First-principles data

At the r2SCAN meta-GGA level, a (001) film of Ni2Al5 (about 10 Å thick, with Ga for the outermost Al) shows a workfunction of 4.60 eV.

At the DFT (PBEsol) level, the (10-10) surface of Y6AlTe2 [P-62m] (14.2 Å film) shows a workfunction of 3.17 eV.

According to HSE06 hybrid DFT, the (0 0 1) surface plane of Cu5PtZn6 [Immm] (film thickness 11.5 Å) has a workfunction of 4.41 eV.

According to r²SCAN+SOC, the (10-10) surface of V2GaC [P63/mmc] (10.0 Å film) has a workfunction of 4.02 eV.

At the HSEsol level, the (10-10) surface of Sr2NiCu [P63/mmc] (10.8 Å film) shows a workfunction of 2.97 eV.

According to HISS, the (0 0 1) surface plane of Co2InY [Pmma] (film thickness 21.2 Å) (remark: doubtful) has a workfunction of 4.30 eV.

According to DFT-LDA, the (0 0 1) surface plane of Nb2TaW8 [C2/m] (film thickness 20.6 Å) has a workfunction of 4.15 eV.

According to SCAN+rVV10, the (0 0 1) surface plane of Cr2W [I4/mmm] (film thickness 8.8 Å) has a workfunction of 4.21 eV.

According to HSE12+SOC, the (101) surface of Rh2NiGa3 [P4/mmm] (11.3 Å film) has a workfunction of 3.88 eV.

At the DFT-LDA level, the (100) surface of TiTa2Nb2 [C2/m] (13.4 Å film) shows a workfunction of 3.63 eV.

At the HSE06 hybrid DFT level, the (110) surface of Fe5CoNi4 [P4/mmm] (5.2 Å film) shows a workfunction of 4.33 eV.

According to HSE12s, the (1 0 0) surface plane of B19 PdTi [Pmma] (film thickness 9.1 Å) has a workfunction of 4.07 eV.

At the r2SCAN meta-GGA level, the (1 0 0) surface plane of N4NbTaTi2 [I4/mmm] (film thickness 8.6 Å) shows a workfunction of 2.83 eV.

At the DFT (PBEsol) level, the (11-20) surface of SrPtAl2 [R-3m] (10.8 Å film) shows a workfunction of 3.77 eV.

At the DFT (PBEsol) level, the (11-20) surface plane of Ni2PdPt [R-3m] (film thickness 6.7 Å) shows a workfunction of 4.79 eV.

According to PBEsol+D3(BJ), a slab cut parallel to the (100) plane of BaBiIn3 (t ≈ 7 Å, outermost In atoms replaced with Al) has a workfunction of 3.43 eV.

At the DFT-LDA level, the (1 1 0) surface plane of Ca3GaZn2 [P4/mmm] (film thickness 7.6 Å) shows a workfunction of 2.54 eV.

According to r²SCAN+SOC, the (0 1 0) surface plane of Mo3Ti [Cmmm] (film thickness 6.7 Å) has a workfunction of 4.72 eV.

At the BEEF-vdW level, the (1 1 0) surface plane of Br4Cs2F2Ta [C2/m] (film thickness 6.1 Å) shows a workfunction of 3.60 eV.

According to r2SCAN meta-GGA, the (1 0 0) surface plane of Ca2MgPt2 [Immm] (film thickness 4.3 Å) has a workfunction of 3.26 eV.

According to HSE06 hybrid DFT, the (1 1 0) surface plane of Nb4RuV [P4/mmm] (film thickness 11.2 Å) has a workfunction of 4.37 eV.

According to r2SCAN meta-GGA, the (1 1 0) surface plane of CGaV3 [Cmcm] (film thickness 5.7 Å) has a workfunction of 3.67 eV.

At the HSE12s level, the (3 1 1) surface plane of Cr [Im-3m] (film thickness 5.5 Å) shows a workfunction of 4.09 eV. When Cr (Im-3m) is measured, the work function is 4.6 eV (clean surface).

According to TASK, a nanosheet of FeTaTe2 [P3m1] (2 monolayers) (remark: doubtful) has a workfunction of 3.82 eV.

At the BEEF-vdW level, the (110) surface of Cu2STe [I-42d] (7.7 Å film) shows a workfunction of 5.53 eV.

At the r2SCAN meta-GGA level, the (11-20) surface plane of BaLaP2Pd2 [P-3m1] (film thickness 4.2 Å) shows a workfunction of 3.10 eV.

According to DFT (PBEsol), the (0 0 1) surface plane of N4OSr8 [F-43m] (film thickness 5.4 Å) (remark: doubtful) has a workfunction of 2.48 eV.

At the DFT (PBEsol) level, the (0 0 1) surface plane of CoFe5Hf6 [Immm] (film thickness 6.6 Å) shows a workfunction of 4.35 eV.

According to r²SCAN+rVV10, the (11-20) surface plane of Bi2HgSn [R-3m] (film thickness 6.6 Å) (remark: doubtful) has a workfunction of 4.02 eV.

At the DFT (PBEsol) level, the (10-11) surface plane of D019 AlTi3 (film thickness 13.5 Å) shows a workfunction of 4.02 eV.

At the r2SCAN meta-GGA level, the (1 0 0) surface plane of GaTi3Zn2 [Cmmm] (film thickness 5.9 Å) shows a workfunction of 3.98 eV.

At the HSE06 hybrid DFT level, the (11-20) surface plane of CuSnZr [P-6m2] (film thickness 4.4 Å) shows a workfunction of 4.46 eV.